compound & symmetry & system & functional & remark & result \\
\hline
GeTe & R3m, #160 & decohesion between adjacent (11$\bar{2}$0) planes, polar rhombohedral structure & r²SCAN & this method missed its lab check; leaves out plastic flow and lattice trapping & Griffith K_Ic for the least tough crack-front direction 0.197 MPa m^0.5; maximum Griffith mode-I fracture toughness over crack-front directions 0.232 MPa m^0.5 \\
HfO$_2$ & P2$_1$/c, #14 & decohesion between adjacent ($\bar{1}$11) planes, baddeleyite structure, axes a < b < c, β = 100° & r²SCAN & this method missed its lab check; leaves out plastic flow and lattice trapping & Griffith K_Ic for the least tough crack-front direction 0.83 MPa m^0.5; maximum Griffith mode-I fracture toughness over crack-front directions 0.88 MPa m^0.5 \\
HfN & Fm$\bar{3}$m, #225 & decohesion between adjacent (100) planes & r²SCAN & this method missed its lab check; leaves out plastic flow and lattice trapping & Griffith K_Ic for the least tough crack-front direction 1.28 MPa m^0.5; maximum Griffith mode-I fracture toughness over crack-front directions 1.30 MPa m^0.5 \\
Co & P63/mmc & cleavage on the (0001) plane & GGA-PBEsol & this method missed its lab check; leaves out plastic flow and lattice trapping & critical mode-I stress intensity factor from the Griffith criterion 1.38 MPa m^0.5 \\